DFT results

Pt3Ni (Pmmm), (110) slab, 4.4 Å thick film; r2SCAN+rVV10; workfunction 5.54 eV
MAX-phase Ti2GaN, (10-10) slab, 12.9 Å thick film; GGA-PBEsol; workfunction 3.87 eV
Ru2Si (C2/m), (100) slab, 9.7 Å thick film; GGA-PBEsol; workfunction 4.25 eV
EuCuOSe (P4/nmm), (100) slab, 7.8 Å thick film; GGA-PBEsol; workfunction 4.46 eV
PdSe6I2, Bi substituting for Se (site 2 of 3) in a sheet, 1 in 24; DFT-LDA (remark: doubtful: a missing or small moment may come from starting with too little spin, or none); workfunction 4.89 eV
ThFe2Ge2 (I4/mmm), (101) slab, 7.5 Å thick film; r2SCAN meta-GGA (remark: doubtful: the cells may differ in a second way, such as a distortion that only some of them made, so their differences needn't come from the stated change); workfunction 4.57 eV
SrAg2GeSi (I4mm), (100) slab, 6.6 Å thick film; r2SCAN+rVV10; workfunction 3.90 eV
BaPt2Al2 (P4/nmm), (100) slab, 11.1 Å thick film; r2SCAN meta-GGA; workfunction 3.28 eV